Relaxed structures from a DFT study of B on Be's site next to a vacancy of Be in BeO (P63mc)

They can include metastable forms and reference structures, such as a clean host or a free molecule. Learned potentials proposed many of the starting structures, and made any amorphous part.

A periodic cell (BBe148O150, charge +1, net moment 2 μB), relaxed in r2SCAN:
299
Lattice="13.4541 0 0 -6.727 11.6516 0 0 0 13.1118" pbc="T T T"
Be 0.001 1.554 0.003
Be 2.691 1.554 0.003
Be 5.38 1.552 0.003
Be 1.346 3.884 0.003
Be 4.034 3.884 0.004
Be 0.001 6.215 0.002
Be 2.686 6.215 0.004
Be 5.37 6.219 0.007
Be -4.031 8.55 0.004
Be -1.344 8.545 0.002
Be 1.342 8.545 0.003
Be 4.029 8.547 0.005
Be 6.718 8.551 0.007
Be -5.382 10.877 0.004
Be -2.69 10.876 0.003
Be -0.001 10.873 0.003
Be 2.688 10.872 0.004
Be 5.378 10.877 0.005
O 8.072 1.556 1.644
O 10.762 1.556 1.644
O -1.348 3.883 1.643
O 6.729 3.884 1.644
O 9.418 3.885 1.638
O -2.694 6.212 1.641
O 8.074 6.213 1.641
O 0 1.554 1.651
O 2.691 1.554 1.652
O 5.382 1.554 1.651
O 1.345 3.883 1.651
O 4.037 3.884 1.652
O -0.003 6.213 1.651
O 2.689 6.214 1.653
O 5.382 6.214 1.653
O -4.037 8.544 1.651
O -1.348 8.544 1.651
O 1.343 8.545 1.652
O 4.034 8.546 1.653
O 6.726 8.545 1.653
O -5.382 10.875 1.652
O -2.691 10.875 1.652
O -0.001 10.876 1.651
O 2.689 10.876 1.652
O 5.38 10.876 1.652
Be 1.346 0.778 2.187
Be 4.036 0.777 2.186
Be 6.726 0.776 2.184
Be 9.417 0.777 2.182
Be 12.109 0.778 2.184
Be 0 3.107 2.184
Be 2.69 3.107 2.187
Be 5.381 3.107 2.184
Be 8.072 3.106 2.178
Be 10.766 3.106 2.178
Be -1.346 5.436 2.183
Be 1.344 5.437 2.187
Be 4.033 5.437 2.187
Be 6.728 5.438 2.183
Be 9.418 5.439 2.179
Be -2.691 7.766 2.184
Be -0.002 7.767 2.187
Be 2.688 7.768 2.187
Be 5.378 7.77 2.185
Be 8.072 7.767 2.184
Be -4.036 10.1 2.186
Be -1.346 10.098 2.187
Be 1.343 10.098 2.187
Be 4.034 10.099 2.187
Be 6.727 10.101 2.186
O 1.346 0.777 3.838
O 4.038 0.777 3.838
O 6.729 0.778 3.838
O 9.417 0.779 3.836
O 12.107 0.777 3.836
O -0.001 3.108 3.838
O 2.692 3.108 3.839
O 5.386 3.109 3.838
O 8.072 3.107 3.829
O 10.765 3.106 3.828
O -1.348 5.435 3.836
O 1.345 5.436 3.837
O 4.037 5.437 3.837
O 6.732 5.438 3.839
O 9.417 5.437 3.83
O -2.692 7.763 3.836
O -0.002 7.766 3.837
O 2.689 7.768 3.837
O 5.38 7.768 3.835
O 8.072 7.763 3.839
O -4.036 10.097 3.837
O -1.346 10.097 3.839
O 1.344 10.098 3.838
O 4.035 10.099 3.837
O 6.726 10.098 3.837
Be 9.421 3.884 4.348
Be 0.001 1.553 4.369
Be 2.692 1.554 4.37
Be 5.382 1.554 4.369
Be 8.073 1.553 4.365
Be 10.764 1.552 4.364
Be -1.345 3.883 4.366
Be 1.346 3.884 4.37
Be 4.037 3.884 4.37
Be 6.73 3.884 4.361
Be -2.692 6.211 4.373
Be 0 6.213 4.369
Be 2.689 6.215 4.369
Be 5.38 6.216 4.364
Be 8.079 6.211 4.372
Be -4.035 8.543 4.364
Be -1.347 8.543 4.371
Be 1.343 8.544 4.37
Be 4.033 8.545 4.369
Be 6.724 8.545 4.363
Be -5.382 10.875 4.369
Be -2.69 10.874 4.37
Be -0.001 10.874 4.37
Be 2.689 10.874 4.368
Be 5.38 10.875 4.368
O 0 1.552 6.023
O 2.693 1.553 6.023
O 5.385 1.557 6.024
O 8.076 1.563 6.031
O 10.762 1.557 6.027
O -1.354 3.877 6.031
O 1.345 3.882 6.024
O 4.044 3.884 6.025
O 6.744 3.884 6.028
O 9.422 3.873 5.992
O -2.695 6.205 6.03
O -0.001 6.211 6.021
O 2.692 6.214 6.022
O 5.384 6.218 6.018
O 8.086 6.207 6.049
O -4.037 8.541 6.019
O -1.35 8.541 6.025
O 1.342 8.545 6.022
O 4.033 8.546 6.022
O 6.722 8.543 6.017
O -5.382 10.873 6.023
O -2.692 10.875 6.023
O -0.001 10.878 6.025
O 2.688 10.877 6.022
O 5.379 10.877 6.023
Be 8.096 3.117 6.518
Be 10.753 3.107 6.522
Be 6.737 5.452 6.538
Be 8.069 7.759 6.531
Be 6.725 10.1 6.55
Be 1.347 0.776 6.554
Be 4.037 0.777 6.553
Be 6.728 0.779 6.553
Be 9.419 0.771 6.551
Be 12.111 0.777 6.552
Be 0.001 3.103 6.553
Be 2.694 3.106 6.554
Be 5.389 3.109 6.551
Be -1.342 5.437 6.558
Be 1.346 5.436 6.554
Be 4.036 5.44 6.551
Be 9.428 5.407 6.584
Be -2.695 7.758 6.554
Be -0.002 7.766 6.554
Be 2.687 7.768 6.554
Be 5.376 7.772 6.552
Be -4.037 10.096 6.551
Be -1.347 10.096 6.555
Be 1.342 10.097 6.554
Be 4.033 10.098 6.553
O 1.346 0.778 8.208
O 4.044 0.78 8.208
O 6.745 0.797 8.209
O 9.418 0.771 8.209
O 12.098 0.79 8.208
O -0.014 3.104 8.208
O 2.698 3.107 8.208
O 5.416 3.114 8.209
O 10.679 3.121 8.245
O 8.194 3.172 8.241
O 9.535 5.231 8.209
O -1.322 5.431 8.21
O 1.35 5.435 8.207
O 4.032 5.44 8.207
O 6.597 5.389 8.176
O -2.707 7.736 8.208
O -0.003 7.766 8.207
O 2.685 7.77 8.208
O 5.369 7.777 8.211
O 8.053 7.923 8.172
O -4.036 10.094 8.207
O -1.346 10.095 8.208
O 1.342 10.098 8.207
O 4.031 10.102 8.208
O 6.718 10.11 8.207
Be 0.001 1.552 8.744
Be 2.694 1.554 8.743
Be 5.392 1.551 8.748
Be -1.327 3.902 8.749
Be 1.349 3.884 8.741
Be 4.042 3.887 8.743
B 9.45 3.904 8.719
Be -2.694 6.175 8.739
Be 0.008 6.216 8.743
Be 2.682 6.22 8.745
Be -1.348 8.533 8.74
Be 1.339 8.544 8.742
Be 4.021 8.552 8.744
Be -5.383 10.877 8.744
Be -2.682 10.875 8.746
Be 0.001 10.873 8.742
Be 2.685 10.864 8.744
Be 5.369 10.882 8.745
Be 8.096 1.533 8.754
Be 10.751 1.525 8.756
Be 6.756 3.899 8.772
Be 5.354 6.249 8.765
Be -4.009 8.534 8.766
Be 6.683 8.559 8.765
O 9.427 3.883 10.257
O 10.762 1.549 10.392
O 0 1.553 10.393
O 2.692 1.554 10.392
O 5.384 1.555 10.392
O 8.076 1.556 10.388
O -1.344 3.882 10.386
O 1.346 3.883 10.39
O 4.04 3.885 10.391
O 6.733 3.886 10.392
O -2.689 6.21 10.385
O 0.001 6.214 10.393
O 2.687 6.215 10.393
O 5.369 6.221 10.399
O -4.036 8.546 10.397
O -1.35 8.542 10.39
O 1.341 8.546 10.393
O 4.03 8.548 10.395
O 6.714 8.555 10.399
O -5.383 10.875 10.393
O -2.691 10.876 10.392
O -0.001 10.877 10.39
O 2.687 10.875 10.393
O 5.377 10.879 10.393
O 8.051 6.228 10.537
Be 1.348 0.778 10.93
Be 4.035 0.777 10.93
Be 6.722 0.771 10.931
Be 9.418 0.767 10.936
Be 12.115 0.773 10.933
Be 0.01 3.104 10.929
Be 2.691 3.106 10.928
Be 5.373 3.102 10.931
Be 8.057 3.094 10.915
Be 10.793 3.089 10.913
Be -1.337 5.441 10.929
Be 1.344 5.437 10.93
Be 4.023 5.438 10.934
Be 6.688 5.434 10.928
Be 9.439 5.451 10.883
Be -2.688 7.769 10.929
Be -0.001 7.768 10.929
Be 2.684 7.77 10.931
Be 5.369 7.776 10.94
Be 8.062 7.811 10.925
Be -4.035 10.106 10.931
Be -1.346 10.096 10.928
Be 1.342 10.096 10.93
Be 4.032 10.099 10.932
Be 6.722 10.11 10.934
O 10.755 3.112 12.549
O 9.415 5.427 12.544
O 1.345 0.778 12.578
O 4.037 0.778 12.577
O 6.728 0.779 12.575
O 9.417 0.776 12.576
O 12.107 0.779 12.577
O -0.002 3.107 12.575
O 2.691 3.108 12.577
O 5.384 3.107 12.575
O 8.081 3.112 12.55
O -1.346 5.437 12.572
O 1.344 5.437 12.578
O 4.032 5.438 12.58
O 6.718 5.437 12.58
O -2.693 7.766 12.575
O -0.002 7.767 12.578
O 2.688 7.768 12.579
O 5.377 7.77 12.583
O 8.069 7.774 12.581
O -4.036 10.099 12.578
O -1.346 10.098 12.577
O 1.343 10.098 12.578
O 4.034 10.1 12.579
O 6.724 10.102 12.58
Be 8.073 1.55 13.109
Be 10.762 1.552 13.109
Be -1.344 3.886 13.107
Be 6.725 3.88 13.109
Be 9.418 3.88 13.105
Be -2.686 6.216 13.104
Be 8.068 6.215 13.106

A periodic cell (BBe148O150, net moment 1 μB), relaxed in r2SCAN:
299
Lattice="13.4541 0 0 -6.727 11.6516 0 0 0 13.1118" pbc="T T T"
Be 2.688 1.548 0.002
Be 8.073 1.548 0
Be 0 1.553 0
Be 10.763 1.551 0
Be -1.344 3.884 0
Be 4.027 3.896 0.005
Be -2.686 6.216 0
Be -0.002 6.216 0.001
Be 2.709 6.208 0.004
Be -1.344 8.545 0.001
Be 1.351 8.541 0.001
Be 4.05 8.532 0.004
Be 6.712 8.546 0.005
Be -5.379 10.879 0.002
Be -2.689 10.874 -0.001
Be 0 10.873 0.001
Be 2.688 10.875 0.001
O 5.381 1.556 1.648
O 8.068 1.556 1.65
O 6.723 3.899 1.617
O 9.415 3.885 1.645
O -2.695 6.216 1.65
O 8.057 6.21 1.617
O -4.039 8.543 1.648
O 2.689 1.549 1.655
O -0.001 1.554 1.653
O 10.76 1.555 1.651
O -1.349 3.885 1.651
O 1.342 3.884 1.654
O 4.028 3.876 1.658
O -0.008 6.216 1.654
O 2.675 6.218 1.661
O -1.349 8.546 1.652
O 1.34 8.547 1.655
O 4.025 8.556 1.661
O 6.73 8.555 1.658
O -5.379 10.878 1.655
O -2.691 10.875 1.651
O -0.003 10.876 1.652
O 2.685 10.881 1.654
O 5.38 10.878 1.654
O 5.36 6.226 1.808
Be 1.344 0.777 2.187
Be 4.035 0.778 2.185
Be 6.724 0.778 2.183
Be 9.415 0.779 2.186
Be 12.107 0.777 2.185
Be -0.001 3.108 2.185
Be 2.686 3.103 2.185
Be 5.377 3.114 2.172
Be 8.066 3.112 2.169
Be 10.761 3.108 2.183
Be -1.349 5.439 2.186
Be 1.338 5.439 2.185
Be 4.002 5.428 2.165
Be 6.733 5.433 2.156
Be 9.411 5.44 2.169
Be -2.694 7.769 2.183
Be -0.002 7.769 2.186
Be 2.687 7.769 2.186
Be 5.373 7.801 2.165
Be 8.063 7.768 2.172
Be -4.038 10.098 2.185
Be -1.347 10.099 2.185
Be 1.343 10.099 2.186
Be 4.031 10.104 2.185
Be 6.728 10.103 2.185
O 1.344 0.777 3.84
O 4.036 0.777 3.837
O 6.725 0.778 3.836
O 9.415 0.78 3.838
O 12.106 0.779 3.838
O -0.003 3.108 3.838
O 2.687 3.106 3.84
O 5.382 3.109 3.829
O 8.067 3.11 3.826
O 10.759 3.109 3.835
O -1.35 5.438 3.838
O 1.339 5.437 3.841
O 4.025 5.435 3.843
O 6.726 5.437 3.829
O 9.412 5.44 3.826
O -2.693 7.768 3.836
O -0.003 7.768 3.839
O 2.687 7.77 3.843
O 5.378 7.778 3.843
O 8.071 7.766 3.829
O -4.037 10.098 3.837
O -1.347 10.099 3.838
O 1.343 10.1 3.839
O 4.033 10.103 3.841
O 6.726 10.101 3.84
Be -0.002 1.554 4.372
Be 2.689 1.553 4.372
Be 5.38 1.555 4.367
Be 8.07 1.556 4.366
Be 10.761 1.555 4.37
Be -1.348 3.884 4.37
Be 1.342 3.884 4.372
Be 4.033 3.881 4.368
Be 6.723 3.881 4.36
Be 9.414 3.886 4.362
Be -2.694 6.215 4.366
Be -0.003 6.215 4.372
Be 2.683 6.217 4.372
Be 5.374 6.218 4.358
Be 8.073 6.218 4.36
Be -4.038 8.545 4.367
Be -1.347 8.545 4.37
Be 1.343 8.546 4.372
Be 4.03 8.549 4.372
Be 6.728 8.548 4.367
Be -5.383 10.876 4.372
Be -2.692 10.875 4.37
Be -0.001 10.875 4.37
Be 2.688 10.877 4.372
Be 5.379 10.877 4.372
O -0.001 1.554 6.024
O 2.691 1.553 6.024
O 5.381 1.556 6.021
O 8.072 1.556 6.021
O 10.762 1.554 6.023
O -1.347 3.884 6.023
O 1.345 3.884 6.025
O 4.037 3.884 6.024
O 6.726 3.883 6.014
O 9.415 3.885 6.018
O -2.694 6.213 6.021
O -0.001 6.214 6.025
O 2.692 6.213 6.028
O 5.38 6.215 6.015
O 8.072 6.215 6.014
O -4.039 8.543 6.021
O -1.347 8.544 6.023
O 1.345 8.544 6.025
O 4.037 8.544 6.028
O 6.727 8.543 6.024
O -5.382 10.874 6.024
O -2.691 10.875 6.023
O -0.001 10.876 6.023
O 2.69 10.875 6.025
O 5.381 10.875 6.025
Be 8.072 3.107 6.549
Be 6.724 5.439 6.531
Be 9.417 5.437 6.549
Be 1.345 0.777 6.557
Be 4.036 0.777 6.556
Be 6.727 0.777 6.554
Be 9.418 0.777 6.556
Be 12.109 0.776 6.558
Be 0 3.107 6.558
Be 2.69 3.107 6.557
Be 5.381 3.107 6.551
Be 10.763 3.107 6.554
Be -1.346 5.437 6.556
Be 1.346 5.437 6.56
Be 4.038 5.439 6.558
Be -2.691 7.768 6.554
Be 0 7.768 6.558
Be 2.691 7.768 6.56
Be 5.381 7.765 6.558
Be 8.072 7.768 6.551
Be -4.037 10.098 6.556
Be -1.346 10.098 6.556
Be 1.345 10.097 6.558
Be 4.036 10.097 6.56
Be 6.726 10.098 6.557
O 1.346 0.776 8.208
O 4.04 0.778 8.208
O 6.728 0.777 8.206
O 9.416 0.778 8.208
O 12.109 0.775 8.209
O 0.001 3.107 8.209
O 2.695 3.108 8.208
O 5.39 3.112 8.211
O 8.068 3.113 8.21
O 10.761 3.108 8.206
O -1.347 5.438 8.208
O 1.351 5.438 8.212
O 4.052 5.44 8.22
O 6.728 5.436 8.182
O 9.41 5.438 8.21
O -2.691 7.766 8.206
O 0.001 7.767 8.208
O 2.694 7.765 8.21
O 5.387 7.752 8.22
O 8.072 7.757 8.211
O -4.036 10.094 8.208
O -1.345 10.097 8.207
O 1.346 10.097 8.208
O 4.039 10.093 8.212
O 6.728 10.094 8.208
Be 0.001 1.553 8.744
Be 2.692 1.553 8.743
Be 5.385 1.554 8.74
Be 8.071 1.553 8.739
Be 10.764 1.551 8.742
Be -1.343 3.884 8.742
Be 1.348 3.885 8.746
Be 4.036 3.884 8.747
Be 6.728 3.9 8.71
Be 9.421 3.882 8.739
Be -2.691 6.215 8.739
Be 0.004 6.214 8.744
Be 5.402 6.202 8.739
Be 8.059 6.205 8.71
Be -4.036 8.541 8.74
Be -1.343 8.543 8.742
Be 1.349 8.542 8.746
Be 6.727 8.544 8.747
Be -5.381 10.874 8.743
Be -2.689 10.874 8.741
Be 0.002 10.873 8.742
Be 2.692 10.871 8.744
Be 5.382 10.872 8.746
Be 2.699 6.214 8.752
Be 4.04 8.536 8.752
O 0.001 1.552 10.393
O 2.694 1.551 10.39
O 5.393 1.57 10.39
O 8.065 1.57 10.389
O 10.763 1.552 10.392
O -1.345 3.884 10.392
O 1.349 3.884 10.394
O 4.04 3.876 10.389
O 9.421 3.882 10.392
O 6.733 3.991 10.402
O -2.709 6.212 10.389
O 0.002 6.214 10.391
O 2.718 6.212 10.394
O 7.983 6.155 10.402
O -4.046 8.526 10.39
O -1.347 8.542 10.392
O 1.35 8.541 10.394
O 4.051 8.522 10.394
O 6.736 8.544 10.389
O -5.378 10.873 10.39
O -2.689 10.873 10.391
O 0.001 10.877 10.392
O 2.691 10.873 10.391
O 5.383 10.871 10.394
O 5.507 6.141 10.454
Be 1.348 0.775 10.929
Be 4.037 0.778 10.928
Be 6.728 0.778 10.93
Be 9.419 0.774 10.928
Be 12.11 0.773 10.93
Be 0.004 3.107 10.93
Be 2.689 3.103 10.937
Be 5.356 3.113 10.941
Be 8.097 3.107 10.943
Be 10.773 3.101 10.929
Be -1.343 5.437 10.928
Be 1.356 5.439 10.937
Be 9.43 5.415 10.943
Be -2.692 7.766 10.93
Be 0.004 7.767 10.93
Be 2.703 7.761 10.941
Be 8.055 7.786 10.941
Be -4.037 10.096 10.928
Be -1.344 10.097 10.928
Be 1.348 10.095 10.93
Be 4.04 10.087 10.937
Be 6.729 10.101 10.937
Be 4.046 5.414 11
B 6.753 5.422 10.968
Be 5.406 7.771 11
O 6.86 5.361 12.384
O 1.347 0.776 12.578
O 4.039 0.774 12.575
O 6.726 0.774 12.576
O 9.416 0.777 12.575
O 12.108 0.78 12.578
O -0.004 3.106 12.578
O 2.677 3.08 12.58
O 5.382 3.104 12.567
O 8.083 3.087 12.571
O 10.766 3.105 12.576
O -1.347 5.439 12.575
O 1.321 5.438 12.579
O 3.909 5.354 12.564
O 9.44 5.438 12.571
O -2.689 7.769 12.576
O -0.002 7.77 12.578
O 2.689 7.768 12.582
O 8.075 7.768 12.567
O 5.39 7.919 12.564
O -4.033 10.097 12.575
O -1.345 10.097 12.577
O 1.342 10.098 12.578
O 4.024 10.118 12.579
O 6.743 10.123 12.58
Be 5.382 1.555 13.11
Be 1.346 3.885 13.11
Be 6.72 3.899 13.071
Be 9.421 3.882 13.109
Be 8.055 6.212 13.071
Be -4.037 8.543 13.11
Be 5.381 10.873 13.11

A periodic cell (BBe148O150, charge -1), relaxed in r2SCAN:
299
Lattice="13.4541 0 0 -6.727 11.6516 0 0 0 13.1118" pbc="T T T"
Be 0 1.553 0
Be 2.687 1.554 0.003
Be 5.379 1.563 -0.001
Be 8.071 1.552 0.002
Be 10.762 1.551 0
Be -1.344 3.886 0
Be 9.416 3.885 0
Be -2.691 6.216 0.002
Be 0 6.214 0.001
Be -4.046 8.541 -0.001
Be -1.344 8.544 0.001
Be 1.359 8.537 -0.001
Be -5.384 10.878 0.003
Be -2.691 10.875 0
Be 0 10.873 0.001
Be 2.691 10.874 0.001
O 5.381 1.555 1.649
O 6.726 3.894 1.622
O 9.417 3.884 1.647
O 8.063 6.21 1.622
O -4.038 8.543 1.649
O 2.69 1.549 1.656
O -0.001 1.554 1.652
O 8.069 1.555 1.651
O 10.761 1.555 1.651
O -1.348 3.885 1.651
O 1.343 3.884 1.652
O 4.032 3.876 1.655
O -2.694 6.216 1.651
O -0.007 6.216 1.655
O 2.682 6.217 1.657
O -1.348 8.546 1.652
O 1.341 8.547 1.653
O 4.029 8.55 1.657
O 6.731 8.552 1.655
O -5.379 10.877 1.656
O -2.691 10.875 1.651
O -0.003 10.876 1.652
O 2.685 10.879 1.655
O 5.38 10.877 1.652
O 5.382 6.214 1.819
Be 1.346 0.776 2.186
Be 4.036 0.781 2.183
Be 6.724 0.78 2.182
Be 9.415 0.776 2.184
Be 12.108 0.772 2.182
Be 0.003 3.109 2.182
Be 2.698 3.115 2.181
Be 5.377 3.127 2.169
Be 8.059 3.119 2.17
Be 10.76 3.108 2.182
Be -1.347 5.44 2.184
Be 1.356 5.443 2.179
Be 9.401 5.443 2.17
Be 4.071 5.462 2.154
Be 6.681 5.464 2.165
Be 5.378 7.725 2.154
Be -2.696 7.768 2.182
Be 0.003 7.768 2.183
Be 2.703 7.76 2.177
Be 8.053 7.761 2.169
Be -4.04 10.096 2.183
Be -1.347 10.098 2.184
Be 1.347 10.095 2.183
Be 4.036 10.086 2.179
Be 6.724 10.088 2.181
O 1.344 0.777 3.84
O 4.036 0.777 3.837
O 6.726 0.777 3.836
O 9.416 0.779 3.838
O 12.107 0.779 3.838
O -0.003 3.107 3.838
O 2.686 3.103 3.841
O 5.383 3.109 3.833
O 8.072 3.105 3.83
O 10.762 3.108 3.836
O -1.348 5.437 3.838
O 1.338 5.437 3.841
O 9.419 5.438 3.83
O -2.692 7.768 3.836
O -0.002 7.768 3.838
O 2.689 7.769 3.843
O 8.072 7.765 3.833
O -4.036 10.098 3.837
O -1.347 10.098 3.837
O 1.343 10.099 3.838
O 4.033 10.104 3.841
O 6.728 10.103 3.841
O 4.014 5.426 3.867
O 6.748 5.425 3.862
O 5.38 7.792 3.867
Be 5.377 6.217 4.325
Be -0.001 1.554 4.369
Be 2.689 1.556 4.368
Be 5.381 1.56 4.364
Be 8.071 1.556 4.364
Be 10.762 1.553 4.368
Be -1.346 3.884 4.368
Be 1.346 3.886 4.368
Be 4.033 3.891 4.367
Be 6.727 3.888 4.364
Be 9.413 3.886 4.361
Be -2.694 6.213 4.364
Be 0.001 6.213 4.368
Be 2.694 6.21 4.37
Be 8.069 6.211 4.364
Be -4.043 8.541 4.364
Be -1.346 8.544 4.368
Be 1.35 8.542 4.368
Be 4.041 8.544 4.37
Be 6.719 8.543 4.367
Be -5.385 10.874 4.368
Be -2.692 10.875 4.368
Be 0 10.875 4.368
Be 2.692 10.874 4.368
Be 5.38 10.872 4.368
O -0.001 1.554 6.023
O 2.691 1.552 6.023
O 5.381 1.553 6.022
O 8.072 1.554 6.022
O 10.762 1.554 6.023
O -1.347 3.884 6.023
O 1.344 3.883 6.024
O 4.037 3.879 6.031
O 6.728 3.877 6.023
O 9.416 3.884 6.021
O -2.692 6.213 6.022
O -0.002 6.214 6.024
O 2.688 6.214 6.032
O 5.381 6.214 6.018
O 8.078 6.216 6.023
O -4.036 8.545 6.022
O -1.347 8.545 6.022
O 1.343 8.546 6.023
O 4.034 8.547 6.032
O 6.731 8.545 6.031
O -5.381 10.875 6.023
O -2.691 10.875 6.023
O -0.001 10.875 6.022
O 2.689 10.876 6.024
O 5.381 10.876 6.024
Be 6.721 5.44 6.526
Be 1.345 0.776 6.556
Be 4.036 0.778 6.555
Be 6.726 0.777 6.553
Be 9.417 0.776 6.555
Be 12.109 0.775 6.557
Be 0.001 3.108 6.557
Be 2.692 3.108 6.556
Be 5.381 3.107 6.553
Be 8.071 3.107 6.551
Be 10.763 3.107 6.554
Be -1.345 5.438 6.555
Be 1.348 5.438 6.559
Be 4.042 5.441 6.552
Be 9.416 5.438 6.551
Be -2.692 7.768 6.553
Be 0.001 7.768 6.556
Be 2.691 7.767 6.558
Be 5.381 7.761 6.552
Be 8.072 7.768 6.553
Be -4.037 10.097 6.555
Be -1.346 10.098 6.555
Be 1.346 10.097 6.556
Be 4.036 10.095 6.559
Be 6.726 10.096 6.556
O 1.345 0.776 8.207
O 4.039 0.778 8.208
O 6.728 0.777 8.206
O 9.416 0.779 8.208
O 12.108 0.777 8.208
O -0.001 3.107 8.208
O 2.691 3.107 8.206
O 5.39 3.11 8.211
O 8.069 3.112 8.212
O 10.761 3.108 8.207
O -1.348 5.438 8.208
O 1.347 5.436 8.209
O 4.051 5.44 8.218
O 6.73 5.436 8.181
O 9.412 5.437 8.212
O -2.691 7.766 8.206
O -0.001 7.768 8.207
O 2.69 7.768 8.205
O 5.386 7.753 8.218
O 8.074 7.758 8.211
O -4.036 10.095 8.208
O -1.345 10.098 8.207
O 1.345 10.098 8.207
O 4.037 10.097 8.209
O 6.727 10.097 8.206
Be 0 1.553 8.745
Be 2.691 1.555 8.744
Be 5.384 1.556 8.741
Be 8.071 1.554 8.741
Be 10.763 1.552 8.743
Be -1.344 3.884 8.743
Be 1.348 3.886 8.748
Be 4.035 3.886 8.747
Be 6.726 3.901 8.712
Be 9.419 3.883 8.742
Be -2.693 6.215 8.741
Be 0.004 6.214 8.745
Be 2.699 6.216 8.749
Be 5.402 6.202 8.743
Be 8.057 6.206 8.712
Be -4.038 8.541 8.741
Be -1.344 8.543 8.742
Be 1.349 8.542 8.746
Be 4.038 8.536 8.749
Be 6.725 8.544 8.747
Be -5.383 10.874 8.744
Be -2.691 10.874 8.742
Be 0.001 10.874 8.742
Be 2.692 10.871 8.745
Be 5.381 10.871 8.748
O 2.692 1.549 10.389
O 0 1.553 10.393
O 5.391 1.569 10.39
O 8.063 1.571 10.39
O 10.761 1.554 10.392
O -1.347 3.885 10.392
O 1.347 3.884 10.393
O 4.038 3.869 10.378
O 9.419 3.883 10.393
O 6.732 3.988 10.398
O 5.51 6.14 10.442
O -2.711 6.213 10.39
O -0.003 6.216 10.39
O 2.707 6.218 10.379
O 7.984 6.157 10.398
O -4.045 8.528 10.39
O -1.35 8.543 10.391
O 1.344 8.545 10.391
O 4.041 8.528 10.379
O 6.74 8.55 10.378
O -5.378 10.875 10.389
O -2.69 10.874 10.391
O -0.001 10.879 10.391
O 2.687 10.876 10.39
O 5.382 10.873 10.393
Be 1.347 0.775 10.932
Be 4.036 0.78 10.929
Be 6.726 0.78 10.932
Be 9.417 0.775 10.931
Be 12.109 0.772 10.932
Be 0.004 3.109 10.932
Be 2.691 3.107 10.942
Be 5.353 3.118 10.942
Be 8.091 3.112 10.947
Be 10.77 3.103 10.932
Be -1.345 5.439 10.931
Be 1.358 5.442 10.942
Be 9.423 5.419 10.947
Be -2.694 7.767 10.932
Be 0.004 7.767 10.931
Be 2.704 7.76 10.939
Be 8.049 7.786 10.942
Be -4.04 10.096 10.929
Be -1.345 10.097 10.929
Be 1.347 10.095 10.931
Be 4.038 10.084 10.942
Be 6.727 10.097 10.942
Be 4.031 5.412 11.009
B 6.743 5.428 10.968
Be 5.401 7.785 11.009
O 6.864 5.358 12.377
O 3.897 5.351 12.533
O 5.386 7.931 12.533
O 1.346 0.776 12.578
O 4.038 0.774 12.575
O 6.725 0.775 12.576
O 9.413 0.781 12.576
O 12.106 0.783 12.577
O -0.007 3.105 12.577
O 2.671 3.074 12.579
O 5.382 3.105 12.564
O 8.082 3.088 12.573
O 10.764 3.106 12.577
O -1.352 5.439 12.576
O 1.309 5.438 12.577
O 9.439 5.438 12.573
O -2.691 7.77 12.576
O -0.005 7.771 12.577
O 2.686 7.77 12.573
O 8.074 7.768 12.564
O -4.033 10.097 12.575
O -1.346 10.098 12.576
O 1.34 10.1 12.577
O 4.017 10.129 12.577
O 6.746 10.131 12.579
Be 1.351 3.89 13.107
Be 4.027 3.928 13.11
Be 6.71 3.912 13.082
Be 2.734 6.197 13.106
Be 8.039 6.214 13.082
Be 4.072 8.515 13.106
Be 6.684 8.53 13.11
Be 5.379 10.867 13.107
